gas-phase ion-pair formation e⁻ + SiMeCl3 → SiCl3⁻ + CH3⁺ + e⁻; B2GP-PLYP-D3(BJ)//ωB97X-D3(BJ) (remark: not checked against measurements); thermochemical onset at 0 K: 10.85 eV
the gas-phase dissociative ionization e⁻ + RuH(PF3) → RuH⁺ + PF3 + 2 e⁻; ωB97M-V//ωB97X-D3(BJ) (remark: not checked against measurements; a ground state's spin is unsure); thermochemical onset at 0 K: 10.16 eV
the gas-phase ion-pair formation e⁻ + RuOCl4 → RuCl4⁺ + O⁻ + e⁻; B2GP-PLYP-D3(BJ)//ωB97X-D3(BJ) (remark: not checked against measurements); thermochemical onset at 0 K: 11.82 eV
reaction BeI2(g) + e⁻ → BeI⁻(g) + I(g); CCSD(T)//ωB97X-D3(BJ) (remark: not checked against measurements); thermochemical onset at 0 K: 2.50 eV